Computed values

[HSE06 hybrid DFT] CuRh5Al9 (space group R3), at p = 9 GPa: theoretical bandgap = 0.00 eV
[r2SCAN meta-GGA] Mg3ZnSn2Si2O12 (space group P1): theoretical bandgap = 2.94 eV
[DFT-LDA] Ag2HgGeSe2Te2 (space group Ama2): theoretical bandgap = 0.00 eV
[HSE12s] Fe3Pd4 (space group C2/m): theoretical bandgap = 0.00 eV
[HSE03] Tl4SSe (space group C2/m), ε_biax = -2.4% in the (010) plane, all other strains zero: theoretical bandgap = 0.00 eV
[GW (G0W0 from PBE)] pseudocubic Si3P4 (space group P-43m): theoretical bandgap = 0.92 eV
[DFT (PBEsol)] CdSiN2 (space group R-3m): theoretical bandgap = 0.00 eV
[DFT (PBEsol)] ZrNiGe (space group Pnma), +1% uniaxial strain parallel to [010]: theoretical bandgap = 0.00 eV
[PBE0] C2H2N2S (space group Pnma), at 8 GPa: theoretical bandgap = 3.53 eV
[HSE06 hybrid DFT] Ta3AgAu (space group Fmm2), I4mm-type ordering: theoretical bandgap = 0.00 eV
[evGW0@r2SCAN] cyclohexasulfur (sulfur): theoretical bandgap = 4.37 eV; vs measured: S (Fddd): band gap = 2.65 eV (direct)
[PBEsol+DMFT] CdTiSO6 (space group P-31c): theoretical bandgap = 3.43 eV
[HSE06 hybrid DFT] CsSnSbBr6 (space group P312): theoretical bandgap = 3.25 eV
[SCAN+rVV10] PtLi8 (space group I4/mmm), -3.6% biaxial strain in the (001) plane, other dimensions held: theoretical bandgap = 0.00 eV
[mTASK] CoAl2 (space group I4/mmm): theoretical bandgap = 0.00 eV
[HSE06 hybrid DFT] Si3C4 (space group C2/m), strained +3% in shear between [100] and [010]: theoretical bandgap = 1.38 eV